Calculated properties

r²SCAN gives W2MgC3 (C2/m, #12) a crystal density of 11.38 g/cm³, a cohesive energy of 6.62 eV per atom and a density of states at the Fermi level of 0.27 per eV per atom. r²SCAN gives AuPdH (P4/mmm, #123) a crystal density of 14.42 g/cm³, an energy above the convex hull of competing phases of 85 meV atom⁻¹, a cohesive energy of 3.29 eV per atom and a density of states at the Fermi level of 0.19 per eV per atom. Measurements on WB2 (hexagonal) find a density of 12.75 g/cm³. r²SCAN gives hP6-tungsten diboride a crystal density of 11.94 g/cm³, a cohesive energy of 7.14 eV per atom and a density of states at the Fermi level of 0.107 per eV per atom. r²SCAN+rVV10 predicts that RbTiO10N3 (P21, #4) has a crystal density of 2.67 g/cm³, an energy above the convex hull of competing phases of 7 meV atom⁻¹ and a cohesive energy of 4.40 eV per atom. r²SCAN gives tristrontium tungstate (P21/c, #14) a crystal density of 6.11 g/cm³, an energy above the convex hull of competing phases of 6 meV atom⁻¹ and a cohesive energy of 6.03 eV per atom. r²SCAN gives ReTi2Zr6 (C2/m, #12) a crystal density of 7.33 g/cm³, an energy above the convex hull of competing phases of 55 meV atom⁻¹, a cohesive energy of 5.74 eV per atom and a density of states at the Fermi level of 1.19 per eV per atom. r²SCAN+rVV10 gives ZnCuKAs (R3m, #160) a crystal density of 4.37 g/cm³, an energy above the convex hull of competing phases of 337 meV atom⁻¹, a cohesive energy of 2.56 eV per atom and a density of states at the Fermi level of 0.33 per eV per atom. r²SCAN gives CdCu2GeSe2S2 (C2, #5) a crystal density of 5.19 g/cm³, an energy above the convex hull of competing phases of 12 meV atom⁻¹ and a cohesive energy of 3.43 eV per atom. When InTi3N (cubic, Pm-3m) is measured, the density is 6.15 g/cm³ (X-ray density). r²SCAN predicts that InTi3N (Cmcm, #63) has a crystal density of 6.03 g/cm³, an energy above the convex hull of competing phases of -4 meV atom⁻¹, a cohesive energy of 5.25 eV per atom and a density of states at the Fermi level of 0.66 per eV per atom. r²SCAN+rVV10 predicts that SnCaNaCl5 (P1, #1) has a crystal density of 2.62 g/cm³ and a cohesive energy of 3.64 eV per atom. As measured, MnBi (NiAs type, P63/mmc) has a density of 9040 kg/m³. r²SCAN predicts that manganese bismuthide (P63/mmc, #194) has a crystal density of 8.91 g/cm³, an energy above the convex hull of competing phases of 42 meV atom⁻¹, a cohesive energy of 2.76 eV per atom and a density of states at the Fermi level of 0.26 per eV per atom. r²SCAN predicts that Cu3TiSc (I4mm, #107) has a crystal density of 6.42 g/cm³, an energy above the convex hull of competing phases of 52 meV atom⁻¹, a cohesive energy of 4.23 eV per atom and a density of states at the Fermi level of 0.61 per eV per atom. r²SCAN predicts that AuCa (Cmcm, #63) has a crystal density of 7.83 g/cm³, an energy above the convex hull of competing phases of -43 meV atom⁻¹, a cohesive energy of 3.60 eV per atom and a density of states at the Fermi level of 0.64 per eV per atom. r²SCAN gives InSc4Se6 (Cmcm, #63) a crystal density of 4.94 g/cm³, an energy above the convex hull of competing phases of 114 meV atom⁻¹, a cohesive energy of 4.74 eV per atom and a density of states at the Fermi level of 0.28 per eV per atom. r²SCAN+rVV10 gives Cs2MgSnTe4 (C2/c) a crystal density of 4.48 g/cm³, an energy above the convex hull of competing phases of 24 meV atom⁻¹ and a cohesive energy of 3.03 eV per atom. GGA-PBEsol predicts that iron diboride (Pmmn, #59) has a crystal density of 5.73 g/cm³ and a density of states at the Fermi level of 0.24 per eV per atom. r²SCAN+U gives SnRh2NiCu4O8 (P2/m, #10) a crystal density of 6.66 g/cm³ and an energy above the convex hull of competing phases of 9 meV atom⁻¹. r²SCAN+rVV10 gives Nb5Hf2Te2 (I4/mmm, #139) a crystal density of 9.36 g/cm³, an energy above the convex hull of competing phases of 63 meV atom⁻¹, a cohesive energy of 6.12 eV per atom and a density of states at the Fermi level of 0.67 per eV per atom. GGA-PBEsol gives CaC7 (Cmmm, #65) a crystal density of 2.46 g/cm³, an energy above the convex hull of competing phases of 11 meV atom⁻¹ and a density of states at the Fermi level of 0.24 per eV per atom. r²SCAN gives lithium niobite (P63/mmc, #194) a crystal density of 5.75 g/cm³, an energy above the convex hull of competing phases of -117 meV atom⁻¹ and a cohesive energy of 6.02 eV per atom. r²SCAN+rVV10 gives Lu2SbTe (R-3m, #166) a crystal density of 9.10 g/cm³, an energy above the convex hull of competing phases of 3 meV atom⁻¹, a cohesive energy of 4.92 eV per atom and a density of states at the Fermi level of 0.36 per eV per atom. r²SCAN+D4 predicts that BiPo3Te2 (P-3m1, #164) has a crystal density of 8.63 g/cm³, an energy above the convex hull of competing phases of 81 meV atom⁻¹ and a density of states at the Fermi level of 0.78 per eV per atom. r²SCAN+rVV10 gives NaW2O4I4Cl (Cc) a crystal density of 5.56 g/cm³, an energy above the convex hull of competing phases of 35 meV atom⁻¹, a cohesive energy of 4.49 eV per atom and a density of states at the Fermi level of 0.07 per eV per atom. r²SCAN+U gives W3TeO12 (P1, #1) a crystal density of 7.16 g/cm³ and an energy above the convex hull of competing phases of 22 meV atom⁻¹.